Calculated properties

## VN (vanadium mononitride) (space group F-43m, No. 216), (1 1 0) facet, 13.8 Å film
LDA results
vacuum work function: 4.85 eV
lab value: VN (Fm-3m): work function = 2.75 eV (thermionic emission)

## HfZr$_{2}$TiO$_{8}$ (space group Pm, No. 6), Bi at the Ti position ($\mathrm{Bi_{Ti}}$), 1 in 4
r2SCAN results
maximum site-projected spin moment: 0.195 Bohr magnetons

## full-Heusler Co$_{2}$MnSi (1 1 0) surface, 3.9 Å film
LDA results
surface energy γ: 2.58 J/m^2

## InGaSc$_{2}$N$_{4}$ (space group P3m1, No. 156), neutral Ga-on-In antisite ($\mathrm{Ga_{In}}$), 32-atom cell
B3LYP results
calculated max. energy gap near E$_{F}$: 2.991 eV
calculated energy separation between the highest filled and lowest empty states: 2.991 eV

## B$_{2}$PN (space group Cm, No. 8)
r2SCAN results
formation energy: -0.33 eV atom⁻¹

## WMoSe$_{4}$ (space group Pmma, No. 51), sheet, 2 layers
PBE+D3(BJ) results
IP: 4.99 eV

## SnPt2Se6 (space group P-3m1), Sb substituting for Se (site 2 of 3), 16.7% Sb
SCAN results
density of states within about 0.4 eV of the Fermi energy: 0.229 states/eV per atom

## CdZnSeTe (11-20) surface (space group R3m, No. 160), 4.4 Å film
HSE06@PBE results
calculated minimum direct band gap: 2.838 eV

## TiSe (titanium(II) selenide) (space group Pnma, No. 62), (0 0 1) facet, 12.5 Å film
PBE results
surface energy γ: 1.08 J/m^2

## NbMoCSi (space group P3m1, No. 156), B at the C position ($\mathrm{B_{C}}$), 11.1% B
r2SCAN results
unit cell dimension a: 3.005 Å
c: 6.789 Å
avg. dopant–NN distance (6 neighbors): 2.278 Å
change in average atomic volume: 0.470 %

## NaNbO$_{3}$ (sodium niobium oxide) (space group R3m, No. 160)
PBEsol results
unit cell dimension a: 5.576 Å
c: 6.878 Å
ρ: 4.408 g/cm³
mean nearest-neighbour distance: 2.024 Å
average nearest-neighbor distance around Na (CN = 3): 2.551 Å
lab value: NaNbO3 (orthorhombic, Pbcm): density = 4.55 g/cm³

## TaNb$_{5}$As$_{6}$ (space group P-6m2, No. 187), neutral As vacancy ($\mathrm{V_{As}}$) (site 3 of 3), 36-atom cell, from the pure elements
PBEsol results
ΔE$_{f}$: 4.14 eV